| Crystal | Symmetry | Case | Theory | Result |
|---|---|---|---|---|
| Cr3AgO8 | P-1 | neutral Cr vacancy (4-fold site), 36-atom cell | DFT-r2SCAN | average displacement of first-nearest-neighbor atoms away from the defect site 0.157 Å; maximum atomic displacement in the host lattice 1.143 Å |
| IrPt₂Al₄ | C2/m, monoclinic | - | DFT-r2SCAN | DOS near EF (about ±0.4 eV) 0.129 states/eV per atom |